Simulation summary

With hybrid DFT (HSE06), we obtain for the (11-20) surface of Ti4C2PSe [P-6m2] (4.8 Å film) a workfunction of 4.18 eV.